Calculated properties

F4 Fe1 Mg1 in C2/c, chlorine on the fluorine site (next to 1 Fe and 2 Mg), 1 of 16 replaced by r2SCAN+rVV10 -> cell spin magnetic moment 16 μ_B, largest local magnetic moment (spin contribution) 3.719 μ_B
Co3 Sc4 Zn1 in P4/mmm, aluminum on the zinc site, 1 of 4 replaced by DFT (PBEsol) (remark: doubtful) -> cell spin magnetic moment 2.511 μ_B
(100) Ag3 Au1 La3 surface in Imm2, d_slab = 9.3 Å by HSE06 hybrid DFT -> calculated Eg 0.00 eV
LaYAuSi3 in Fmmm, Cu substituting for Au, 1 in 4 by r2SCAN+SOC -> electronic DOS in a window of about ±0.4 eV centered on the Fermi energy 0.333 states/eV per atom
B1 C5 Mo2 Si2 Ta2 in Cm, pair in the close arrangement by r2SCAN meta-GGA -> minimum B–B separation 3.131 Å
(10-10) Am1 Cl3 surface in P63/m, d_slab = 12.7 Å by r2SCAN meta-GGA (remark: doubtful: it includes the strain energy of another functional's geometry) -> surface energy 0.02 J/m^2
(100) Ag2 Ge1 S1 Te2 surface in Cmc21, d_slab = 6.5 Å by HSE06 hybrid DFT -> calculated Eg 1.66 eV
(100) Br1 Cl5 Rb2 Ru1 surface in I4mm, d_slab = 3.5 Å by DFT (PBEsol) -> E_vac − EF 5.59 eV
(101) Cu1 Sn4 Ti1 surface in P4/mcc, d_slab = 4.2 Å by DFT (PBEsol) -> surface energy 0.77 J/m^2
Mg1 O4 Si1 Zn1 in C2/m, indium on the silicon site, 1 of 4 replaced by Hartree-Fock -> cell spin magnetic moment 1 μ_B, largest local magnetic moment (spin contribution) 0.865 μ_B
Pb1 Sr3 Te4 in P4/mmm, neutral strontium-on-lead antisite defect, 32-atom cell, chemical potentials of the pure elements by DFT (PBEsol) -> E_f -2.72 eV
Cd1 O2 Zn3 Zr8 in P1 by HSE12s -> electronic DOS in a window of about ±0.4 eV centered on the Fermi energy 0.573 states/eV per atom, mixing enthalpy with respect to C2/m Zr4Zn2O and C2/m Zr4Cd2O 10.01 meV atom⁻¹
Ni1 Rh4 in I4/mmm, neutral carbon interstitial, 25-atom host supercell, Rh-rich regime by DFT (PBEsol) -> E_f 0.63 eV
As1 P5 Y6 in C2/m by GAM (remark: doubtful: it includes the strain energy of another functional's geometry) -> formation energy per atom -1.03 eV per atom
(100) Mo1 O6 Ti1 V1 surface in P42nm, d_slab = 7.0 Å by HSE06 hybrid DFT (remark: doubtful: this k-mesh is coarse for a metal) -> E_vac − E_CBM 5.20 eV
Cr1 Pd1 Pt1 Rh1 in P4mm by DFT-LDA -> electronic DOS in a window of about ±0.4 eV centered on the Fermi energy 0.981 states/eV per atom, largest local magnetic moment (spin contribution) 1.272 μ_B
(10-10) Pb5 S4 Se2 Sn1 surface in P-3m1, d_slab = 10.9 Å by MS2 (remark: doubtful: it includes the strain energy of another functional's geometry) -> surface energy 0.40 J/m^2
(110) ordered Hg0.5Zn0.5O surface in I-42d, d_slab = 3.5 Å by r2SCAN meta-GGA -> E_vac − E_CBM 4.30 eV
Ga3 Ni1 Sn2 Y3 in P31m, neutral vacancy on the tin sublattice, 27-atom cell, chemical potentials of the pure elements by DFT (PBEsol) -> E_f 1.58 eV
As3 Ga8 P3 Sb2 in Amm2, neutral vacancy on the arsenic sublattice (site 1 of 2), 32-atom cell, chemical potentials of the pure elements by r2SCAN+SOC (remark: doubtful: it includes the strain energy of another functional's geometry) -> E_f 3.07 eV
(100) TlSe-type In0.5Ga0.5Te surface, d_slab = 8.3 Å by HISS (remark: doubtful: it includes the strain energy of another functional's geometry) -> surface energy 0.15 J/m^2
(11-20) Ge1 Ir1 Ti1 surface in P-6m2, d_slab = 4.2 Å by r2SCAN meta-GGA -> electronic DOS in a window of about ±0.2 eV centered on the Fermi energy 0.946 states/eV per atom
Si2 Ti3 in P4/mbm by DFT-LDA -> electronic DOS in a window of about ±0.4 eV centered on the Fermi energy 0.812 states/eV per atom
CsKS in P4/nmm by HSE06 hybrid DFT -> formation energy per atom -1.12 eV per atom
Cu3SbS4 in Pmn21, Te substituting for Sb, 1 in 4 by r2SCAN+D3(BJ) -> electronic DOS in a window of about ±0.4 eV centered on the Fermi energy 0.316 states/eV per atom
Ni4Au2Si7 in C2/m, (001) surface, 22.4 Å film by r2SCAN+SOC -> E_vac − EF 4.93 eV
Ga2AlP2Sb in Cm, (010) surface, 8.0 Å film by DFT-LDA -> E_vac − E_CBM 4.23 eV
Ca2 In1 Pt2 in C2/c by r2SCAN+SOC -> electronic DOS in a window of about ±0.4 eV centered on the Fermi energy 0.360 states/eV per atom
(10-10) Ag3 Pt2 Sc3 surface in P-62m, d_slab = 6.3 Å by rev-vdW-DF2 -> E_vac − EF 3.80 eV
Ge2 Sb3 Sc1 Te8 in Cm, two-dimensional crystal, number of layers: 2 by HSE12 (remark: doubtful) -> E_vac − EF 4.36 eV
Li1 S1 Sb1 in P21/m by PET-OMAD-S (machine-learned potential) -> isotropic shear modulus μ (Hill approximation) 15.56 GPa, Young's modulus (Voigt–Reuss–Hill average) 39.20 GPa, polycrystalline Poisson's ratio ν (Hill average) 0.260, longitudinal acoustic velocity (polycrystalline average) 3.501 km/s, shear sound speed (polycrystalline) 1.994 km/s, Debye temperature from elastic constants 232.9 K
Sr2Au3Ag in Cm, neutral Ag vacancy, 24-atom cell, from the pure elements by HSE06 hybrid DFT (remark: doubtful: it includes the strain energy of another functional's geometry) -> E_f 0.52 eV